[PBEsol ΔSCF on r²SCAN+rVV10 geometries] bare (001) surface of monoclinic HfO2, C atom (bonded to 3 H and Si; one of 3 alike) of intact adsorbed SiHMe3, coverage 0.95 per nm² (remark: not checked against measurements; the surface is metastable, as it has a lower form; at best metastable, as a reacted form is lower): core-level C 1s binding-energy shift (relative to C bonded to 3 H and Si in gaseous SiHMe3) = -0.06 eV
[PBEsol ΔSCF on r²SCAN+rVV10 geometries] OH-terminated m-ZrO2(-111) (4.5 bridging OH nm⁻²), C atom (bonded to 3 H and N; one of 8 alike) of intact adsorbed Hf(NMe2)4, coverage 0.75 per nm² (remark: not checked against measurements; a bond of the surface opens): core-level C 1s binding-energy shift relative to C bonded to 3 H and N in gaseous Hf(NMe2)4, a mean over 8 such atoms = -1.07 eV
[HSE06 ΔSCF on r²SCAN+rVV10 geometries] α-cristobalite SiO2(101) with 4.9 single silanols per nm², C atom (in C6H19GaHfN3O2; bonded to 3 H and N; one of 6 alike) of the adsorbed product of the step Ga-O-H* + Hf(NMe2)4 → Ga-O-Hf(NMe2)3* + HNMe2 (earlier: GaMe3 binds at O-H and loses Me as CH4, then H2O replaces the grafted group's Me with OH, releasing CH4 (twice)), coverage 0.61 per nm² (remark: not checked against measurements; the product may have lower forms): core-level C 1s binding-energy shift relative to C bonded to 3 H and N in gaseous Hf(NMe2)4, a mean over 8 such atoms = 0.27 eV
[RPBE ΔSCF on r²SCAN+rVV10 geometries] (2×2) phase of fcc-site O on Ir(111) at 1/4 ML coverage, C atom (bonded to 3 H and N; C-N 1.35 Å; one of 2 alike) of intact adsorbed ZrCp(NMe2)3, coverage 0.98 per nm² (remark: not checked against measurements): C 1s BE shift (adsorbate-free surface WF added, ref. C bonded to 3 H and N in ZrCp(NMe2)3 gas) = -0.56 eV
[HSE06 ΔSCF on r²SCAN+rVV10 geometries] hydroxylated α-Al2O3(0001) termination with 15.3 μ-OH/nm², C atom (bonded to H, 2 C and La; one of 15 alike) of intact adsorbed LaCp3, coverage 0.73 per nm² (remark: not checked against measurements; less sure, as electrons probably drifted into a level that the hole pulls down): core-level C 1s binding-energy shift (relative to C bonded to H, 2 C and La in gaseous LaCp3) = -1.44 eV
[r²SCAN ΔSCF on HSE06 geometries] SiO2/4H-SiC (polar faces), C atom (bonded to 4 Si at 1.85 to 2.14 Å; 3.0 Å from the defect's centre; 3.9 Å into the 4H-SiC from the interface at the Si face (0001) of 4H-SiC) at a C vacancy (charge -2; 6.4 Å into the 4H-SiC from the interface at the Si face (0001) of 4H-SiC) in a stack (remark: atoms' shifts narrowly missed their lab check; one small model of the interface): C 1s core-level shift (CLS) referenced to the average binding energy inside the 4H-SiC with the defect absent = -1.36 eV
[r²SCAN ΔSCF on r²SCAN+rVV10 geometries] β-Si3N4 (0001) surface without adsorbates, C atom (bonded to 3 H and C; C-C 1.52 Å) of intact adsorbed GaEt3, coverage 0.67 per nm² (remark: not checked against measurements; the surface is metastable, as it has a lower form; partly dissociated, with a bond stretched by over 18%; at best metastable, as a reacted form is lower): shift in carbon 1s binding energy from that of carbon bonded to 3 H and one C in gaseous triethylgallium (TEG) = 0.52 eV, initial-state part of the C 1s shift (relative to C bonded to 3 H and C in gaseous GaEt3) = 2.24 eV, core-hole screening (final-state) term of the C 1s binding energy shift w.r.t. C with 3 H and one C neighbors in gas-phase TEGa = -1.72 eV
[PBEsol ΔSCF on r²SCAN+rVV10 geometries] bare Ru(0001), C atom (bonded to 2 H, N and C; one of 4 alike) of intact adsorbed SiH2(NEt2)2, coverage 0.63 per nm² (remark: not checked against measurements; at best metastable, as a reacted form is lower): core-level C 1s binding-energy shift (relative to C bonded to 2 H, N and C in gaseous SiH2(NEt2)2, after adding the adsorbate-free surface's work function) = -0.95 eV